## Ga2AlAs3 (P3m1), -2.4% biaxial strain in the (10-10) plane
DFT-PBE results
remark: without LO-TO splitting
highest phonon wavenumber at q = 0 (without LO–TO splitting): 371 cm⁻¹

## alpha-YAl3, ε_biax = -2.4% in the (0001) plane
PET-OMAD-S (machine-learned potential) results
remark: without LO-TO splitting
highest phonon wavenumber at q = 0 (without LO–TO splitting): 306 cm⁻¹

## hexagonal ordered Hg0.5Zn0.5Se (#186)
DFT-PBEsol results
remark: without LO-TO splitting
highest phonon wavenumber at q = 0 (without LO–TO splitting): 224 cm⁻¹

## tetragonal ordered Nb0.5Ta0.5C (#123), using the VTaC2 cell parameters
DFT (r2SCAN) results
remark: without LO-TO splitting
highest phonon wavenumber at q = 0 (without LO–TO splitting): 694 cm⁻¹

## monoclinic YAl2InN4 (#10)
DFT-PBEsol results
remark: without LO-TO splitting
highest phonon wavenumber at q = 0 (without LO–TO splitting): 642 cm⁻¹

## orthorhombic TiAl (#65), using the MoAl cell parameters
PET-OMAD-S (machine-learned potential) results
remark: without LO-TO splitting
highest phonon wavenumber at q = 0 (without LO–TO splitting): 375 cm⁻¹

## tetragonal MnFe (#123), ε_biax = -1.5% in the (100) plane
PET-OMat-S (machine-learned potential) results
remark: without LO-TO splitting
highest phonon wavenumber at q = 0 (without LO–TO splitting): 273 cm⁻¹

## rhombohedral GaBP2 (#160)
DFT-PBE results
remark: without LO-TO splitting
highest phonon wavenumber at q = 0 (without LO–TO splitting): 741 cm⁻¹